Calculated properties

r2SCAN+rVV10 run on sulvanite Cu3NbTe4 (P-43m) finished: V/N = 25.8 A^3/atom
r2SCAN with HSE06 band edges run on tilasite (CaMgAsO4F), magnesium monovacancy finished: number of unpaired electrons (q = +2) = 2, number of unpaired electrons (q = -1) = 1, number of unpaired electrons (q = -2) = 0.00